Calculated properties

crystal & case & theory & remark & ¹⁷O quadrupole coupling C_Q (eQV_zz/h) [MHz] & quadrupolar asymmetry parameter ηQ \\
\hline
amorphous InGaZnO4 (a-InGaZnO4) & O atom (bonded to 3 In and 1 Zn at 2.05 to 2.21 Å), undefected host, quenched structure no. 5 & r²SCAN & such values missed their lab check; a learned potential made the glass & 1.90 & 0.76 \\